Computed values

HfO<sub>2</sub>:Tm (Pca2₁, 12.5% cation-site substitution, 3.12% of O sites vacant for charge balance) (no applied stress, one quasirandom Hf<sub>28</sub>Tm<sub>4</sub>O<sub>62</sub> supercell, single-domain homogeneous reversal by way of the T phase (P4_2/nmc)) was studied in HSE06 on r2SCAN+rVV10 geometries (remark: 4f levels left out), where its computed band gap (at the transition state) equals 5.65 eV.